{"compound": "hydroxylated MgO(111), with 13.1 bridging OH per nm²", "system": "surface Mg atom (bonded to 5 O, and to F of the adsorbate; 1.1 Å below the adsorbate-free surface's top heavy atom; one of 3 alike) beside reacted CF2 (split into CHFO (with OH from the slab, with no bond to the surface) and F (on Mg)), coverage 1.09 per nm²", "method": "PBEsol ΔSCF on r2SCAN+rVV10 geometries", "remark": "its lab check passed, but had no case like this; other products may be lower", "XPS chemical shift of Mg 2p3/2 from the substrate component [eV]": 0.38}